Computed values

## tetragonal Ba2FeTaO6 [P4/mmm], ε_biax = -1.6% in the (001) plane
DFT-PBEsol results
remark: not the ground state
net magnetic moment μ: 0.38 μB/atom

## monoclinic Mn7Ga2O6 [C2/m]
hybrid DFT (HSE06) results
net magnetic moment μ: 1.97 μB/atom

## monoclinic Ti5Au7 [C2/m]
TM results
net magnetic moment μ: 0.34 μB/atom

## trigonal ZrVS4 [P-3m1]
DFT (LDA) results
net magnetic moment μ: 0.16 μB/atom

## cubic TiMnIrRu [F-43m]
DFT-PBEsol results
net magnetic moment μ: 1.00 μB/atom

## murdochite-type Mg6MnO8
LDA+U results
net magnetic moment μ: 0.20 μB/atom

## Y2CoNi4Si3 [P-4m2], +1% uniaxial strain along [100]
TPSS results
net magnetic moment μ: 0.22 μB/atom

## Sr2MnBr6 [R-3]
DFT (r2SCAN) results
net magnetic moment μ: 0.56 μB/atom

## MgFePd6 [P4/mmm], +1% biaxial strain in the (001) plane
DFT-PBEsol results
net magnetic moment μ: 0.51 μB/atom

## cubic perovskite RbUO3
r²SCANh results
net magnetic moment μ: 0.20 μB/atom

## triclinic MnCoPd2Ni8 [P-1], ε_biax = +0.8% in the (001) plane
hybrid DFT (HSE06) results
net magnetic moment μ: 1.15 μB/atom

## tetragonal Pd2NiGa [P4/mmm]
DFT (LDA) results
net magnetic moment μ: 0.00 μB/atom

## tetragonal NpRh2Ge2 [I4/mmm], +4.5% uniaxial strain parallel to [001]
BEEF-vdW results
remark: doubtful: the cells may be in different spin or electronic states, so their differences needn't come from the stated change
net magnetic moment μ: 0.91 μB/atom

## orthorhombic Ru2NiSn3 [Cmmm], in the Fe2NiSn3 lattice
DFT-PBEsol results
net magnetic moment μ: 0.14 μB/atom

## tetragonal Y5CoPd4 [P4/mmm]
DFT-PBEsol results
net magnetic moment μ: 0.07 μB/atom

## orthorhombic RuCu2Pt2Pd4 [Imm2]
DFT (r2SCAN) results
net magnetic moment μ: 0.42 μB/atom